Computed values

When a complex of a vanadium-for-Si substitution and a Ga-for-Si substitution in 4H-SiC (hk configuration on Si sites, total magnetic moment 1 μ_B for q = -1 and 2 μ_B for q = -2) is calculated with DD-r²SCAN (remark: the pair isn't bound at some charges; such values missed their lab check), the relaxation energy (charge -1, from the geometry of charge -2) is 0.39 eV, the Huang Rhys factor (charge -1, from the geometry of charge -2) is 4.7, the effective phonon energy (charge -1, along the -1/-2 configuration coordinate) is 77 meV, the relaxation energy (charge -2, from the geometry of charge -1) is 0.39 eV, the Huang Rhys factor (charge -2, from the geometry of charge -1) is 4.7 and the effective phonon energy (charge -2, along the -1/-2 configuration coordinate) is 75 meV.
When an N atom (in C9H17N2Zr; bonded to 2 C and Zr, and to Ti of the surface; one of 2 alike) of the adsorbed product of the step ZrCp(NMe2)3 → Zr(C5H5)(NMe2)2* + NMe2* on bare, unpassivated (100) TiN (surface concentration Γ = 0.86 nm⁻²) is calculated with RPBE ΔSCF on r²SCAN+rVV10 geometries (remark: its lab check passed, but had no case like this; the program warned about the relaxation's electronic state; the product may have lower forms), the core-level N 1s binding energy (from the Fermi level, calibrated to one measured line) is 398.95 eV and the core-level N 1s binding-energy shift (relative to the substrate's own line) is 1.73 eV.
We ran PBEsol on HSE06 geometries on an O vacancy with added F (charge -1; 2.1 Å into the amorphous Si4O5N2 from the interface; nearest its centre are Si at 0.5 Å, O at 1.5 Å and O at 1.5 Å) in a stack of Si4O5N2/Si(001) stack (remark: atoms' shifts narrowly missed their lab check; one small model of the interface) and found that its initial-state Si 2p binding-energy shift caused by the defect (one atom 0.5 Å from the defect's centre) is -0.09 eV, its initial-state O 1s binding-energy shift caused by the defect (one atom 1.5 Å from the defect's centre, the lower in value of 2 sorts there) is -0.21 eV, its initial-state O 1s binding-energy shift caused by the defect (one atom 1.5 Å from the defect's centre, the higher in value of 2 sorts there) is -0.15 eV, its initial-state N 1s binding-energy shift caused by the defect (one atom 2.0 Å from the defect's centre) is -0.28 eV, its initial-state Si 2p binding-energy shift caused by the defect (one atom 3.0 Å from the defect's centre) is -0.19 eV and its initial-state Si 2p binding-energy shift caused by the defect (one atom 3.1 Å from the defect's centre) is -0.21 eV.
We ran r²SCAN on the B_N–Al_B complex in h-BN in P63/mmc (using measured cell parameters, net charge -2) (remark: such values missed their lab check) and found that its initial-state N 1s binding-energy shift from the perfect crystal (mean over 2 atoms 2.4 Å from the defect's centre) is -2.69 eV, its initial-state N 1s binding-energy shift from the perfect crystal (mean over 2 atoms 2.6 Å from the defect's centre) is -1.86 eV, its initial-state N 1s binding-energy shift from the perfect crystal (one atom 2.8 Å from the defect's centre) is -1.56 eV, its initial-state N 1s binding-energy shift from the perfect crystal (mean over 2 atoms 3.0 Å from the defect's centre) is -2.03 eV and its initial-state N 1s binding-energy shift from the perfect crystal (mean over 2 atoms 3.2 Å from the defect's centre) is -2.34 eV.
When Bi impurity in AuAl2 in Fm-3m (chemical potentials bounded by the elemental phases or spontaneous vacancy formation, competing compounds not considered) is calculated with optB86b-vdW on r²SCAN geometries (remark: the same calculation in r2SCAN missed its lab check; this route is in doubt), the equilibrium activation energy of diffusion by Al vacancies, from its most stable site (Au-rich) is 1.37 eV and the equilibrium activation energy of diffusion by Al vacancies, from its most stable site (Al-rich) is 2.48 eV.
We ran rev-vdW-DF2 on single Cs atom on freestanding 1H-NbS2 monolayer with an S divacancy formed by removing the top and bottom S atoms of one column (remark: the same calculation in r2SCAN+rVV10 missed its lab check) and found that its energy relative to the free atom (at the transition state for passing through) is 1.16 eV, its energy relative to bulk Cs (at the transition state for passing through) is 1.88 eV and its energy relative to an adatom on the pristine sheet (at the transition state for passing through) is 4.93 eV.
When an O atom (bonded to 3 Ga; 3.22 Å from the defect) at an O vacancy (charge +2; the missing O was bonded to 2 In and 1 Ga; nearest metals In at 2.1 Å, In at 2.7 Å, Ga at 3.0 Å, Ga at 3.0 Å and Ga at 3.2 Å) in amorphous oxide of In and Ga in the atomic ratio 1:1 is calculated with r²SCAN (remark: not checked against measurements; a learned potential made the glass; includes a lasting rearrangement of the glass; without the cell's charged background, about 0.2 eV higher per unit of positive charge; with the core hole its sign may differ), the initial-state O 1s binding-energy shift (relative to its element's mean in the defect-free film) is 0.25 eV and the initial-state O 1s binding-energy shift (relative to the same atom without the defect) is -0.09 eV.
When a surface O atom (bonded to H and Si, and to In of the adsorbate; level with the adsorbate-free surface's top heavy atom) beside the adsorbed product of the step O-InEt2* + O3 → O-InEt(OOOEt)* (earlier: InEt3 binds at O-H and loses Et as C2H6) on α-cristobalite SiO2(101) with 4.9 Q³ silanols/nm² (surface concentration Γ = 0.61 nm⁻²) is calculated with r²SCAN on r²SCAN+rVV10 geometries (remark: the product may have lower forms), the Bader charge of O (ground state) is -1.46 e and the Bader charge of O (with the core hole, counting its charge) is -1.03 e.
When Al(CH3)3_ad → Al(CH3)2_ad + CH3_ad on Cl-precovered Al3Ta(110) (Al-term., 8.6 Cl_ad/nm²) (surface cell area 1.4 nm²) is calculated with RPBE//rev-vdW-DF2 (remark: the surface itself rearranges; the layer rearranges into a lower form than its reference; the layer has a lower arrangement that the search missed; counts from the reactant's rearranged layer; the top may be too high, as its layer is in a higher form than the reactant's; may include a further rebuilding of the surface; only an estimate, as no saddle converged; the reactant is unbound in this method, so this means little), the activation barrier from the adsorbed reactant is 1.08 eV.
When subsurface interstitial O beneath the ferromagnetic Ni(100) surface (O in its lowest-energy position at 2.15–4.3 Å depth, 1.8 atoms nm⁻²) is calculated with BEEF-vdW on rescaled rev-vdW-DF2 geometries (remark: the same calculation in rev-vdW-DF2 missed its lab check on pure metals), the absorption energy (O taken from gaseous H2O minus H2, negative if exothermic) is 2.76 eV and the energy relative to O on the surface is 2.94 eV.
We ran HSE06-D3(BJ) on r²SCAN+rVV10 geometries on one He atom on free-standing monolayer 1H-MoS2 with a vacancy of one Mo and three of its S neighbours (cut from the upper face) (remark: r2SCAN+rVV10 missed its lab check on the few such cases measured; the defect has reconstructed, with an atom moved to another site; partly strain, at r2SCAN+rVV10's lattice constant) and found that its energy relative to the free gas (at the transition state for passing through) is 2.02 eV and its barrier to pass through the sheet from its physisorption well on the upper side is 2.06 eV.
When an intermediate of the gas-phase ligand exchange Rh(Me-amd)(CO)2 + AlCl3 → RhCl(CO)2 + Al(Me-amd)Cl2 (singlet, with both the old and the new bonds; Me-amd: N,N'-dimethylacetamidinate) is calculated with r²SCAN-D4//ωB97X-D3(BJ) (remark: not checked against measurements), the enthalpy at 298 K relative to the separated reactants is -171.7 kJ/mol.